First-principles data

Compound  Symmetry  Case  Functional  Result
ordered ZrGe0.5Si0.5O4  I-4  Y-on-Zr substitution (site 1 of 2), on 1 of 4 sublattice sites  PBE  lattice constant a 4.881 Å; lattice constant c 10.79 Å; mean distance from the doped site to its 8 nearest neighbours 2.337 Å; change in volume per atom 2.747 %
ScInGa2O6  R3  -  PBE  lattice constant a 5.277 Å; lattice constant c 14.11 Å
ordered Mg0.5Hg0.5Se0.5Te0.5  R3m  -  PBEsol  lattice constant a 4.434 Å; lattice constant c 21.43 Å
LaAgO2  R-3m  Ce-on-La substitution, on 1 of 7 sublattice sites  PBE  lattice constant a 3.822 Å; lattice constant c 18.56 Å; mean distance from the doped site to its 6 nearest neighbours 2.388 Å; change in volume per atom -0.672 %